DFT results

Task: estimate the DFT (PBEsol) result for osmium in No. 194.
Answer: cohesive energy (E_coh) 9.46 eV atom⁻¹
In experiments on it, the cohesive energy is 8.17 eV per atom (0 K).

Task: estimate the r2SCAN+rVV10 result for Pb in Fm-3m.
Answer: cohesive energy (E_coh) 3.10 eV atom⁻¹
When Pb (Fm-3m) is measured, the cohesive energy is 195.1 kJ/mol (298 K, atomization enthalpy of standard state).